Computed values

Calculations on Cu1 O2 Se2 Sr2 Zn1 (10-11) in P3m1, no. 156 (outermost layer half a plane of O, subsurface Zn) with r2SCAN meta-GGA yield a work function of 5.29 eV.
Calculations on the (0001) surface of Ti5Ga2C3 in R-3m (ending in Ga over Ti and C) with r2SCAN meta-GGA yield a work function of 4.50 eV.
With r2SCAN meta-GGA, we obtain for Au2 Si2 Sr1 (001) in I4/mmm, no. 139 (outermost layer half a plane of Au, subsurface Si) a work function of 4.43 eV.
Calculations on Si1 Ti5 (01-12) in R32, no. 155 (outermost layer Ti, subsurface Ti and Ti) with r2SCAN meta-GGA yield a work function of 3.68 eV.
Calculations on L12 Pt3Sn (100) in Pm-3m, no. 221 (outermost layer PtSn, subsurface 2 Pt) with r2SCAN meta-GGA yield a work function of 4.65 eV.
Calculations on the (001) surface of CaRuO3 in Pnma (ending in 2 O over O) with r2SCAN meta-GGA yield a work function of 4.23 eV.
Calculations on the (111) surface of Fe2NiGa in F-43m (ending in half a plane of Fe over Ga) with r2SCAN meta-GGA yield a work function of 4.16 eV.
With r2SCAN meta-GGA, we obtain for copper aluminate spinel (110) (outermost layer CuAlO2, subsurface O) a work function of 5.12 eV.
Calculations on the (0001) surface of Ni2In3 in P-3m1 (ending in In over Ni) with r2SCAN meta-GGA yield a work function of 4.28 eV.
Calculations on C36 HfZn2 (0001) (outermost layer 3 Zn, subsurface Hf and Zn) with r2SCAN meta-GGA yield a work function of 4.72 eV.
With r2SCAN meta-GGA, we obtain for In1 P1 Pd5 (100) in P4/mmm, no. 123 (outermost layer Pd3P, subsurface Pd2In) a work function of 4.94 eV.
Calculations on Ag1 Mg2 Sc1 (100) in F-43m, no. 216 (outermost layer ScMg, subsurface MgAg) with r2SCAN meta-GGA yield a work function of 3.40 eV.
With r2SCAN meta-GGA, we obtain for Ru2 Y1 Zn20 (110) in Fd-3m, no. 227 (outermost layer YRuZn5, subsurface 5 Zn) a work function of 3.65 eV.
Calculations on antiperovskite Ti3InN (100) (outermost layer Ti2N, subsurface TiIn) with r2SCAN meta-GGA yield a work function of 3.58 eV.
With r2SCAN meta-GGA, we obtain for the (001) surface of ScNiCuSi2 in I-4m2 (ending in Si over NiCu) a work function of 4.57 eV.
With r2SCAN meta-GGA, we obtain for ordered Sr0.05Ca0.95 (001) in P4/mmm, no. 123 (outermost layer 2 Ca, subsurface 2 Ca, 2 Ca, 2 Ca, 2 Ca, 2 Ca, 2 Ca, 2 Ca and 2 Ca) a work function of 2.79 eV.
With r²SCAN+rVV10, we obtain for the (001) surface of Sr2RhN in P4/mmm (ending in Rh over Sr2N) a work function of 3.19 eV.
With r2SCAN meta-GGA, we obtain for Al1 Si1 Ti6 (0001) in P-6m2, no. 187 (outermost layer Ti3Si, subsurface Ti3Al) a work function of 4.23 eV.
Calculations on Nb2 P5 (100) in Pnma, no. 62 (outermost layer P, subsurface P) with r2SCAN meta-GGA yield a work function of 4.51 eV.
With r2SCAN meta-GGA, we obtain for B1 Ba2 Ga2 Ir2 (100) in C2/m, no. 12 (outermost layer Ga, subsurface Ir) a work function of 3.80 eV.
With r2SCAN meta-GGA, we obtain for As4 Cd2 Ge1 (100) in Pnma, no. 62 (outermost layer As, subsurface Cd2As) a work function of 4.96 eV.
Calculations on the (010) surface of Mn3Si in Pmmn (ending in 2 Mn over MnSi) with r2SCAN meta-GGA yield a work function of 3.74 eV.
Calculations on C4 Ta1 Ti3 (010) in Cmmm, no. 65 (outermost layer Ti2C2, subsurface TiTaC2) with r2SCAN meta-GGA yield a work function of 4.14 eV.
Calculations on the (11-20) surface of Y3Mg3Ir2Ag in P-62m (ending in 2 Mg over Ir2Ag) with r2SCAN meta-GGA yield a work function of 3.46 eV.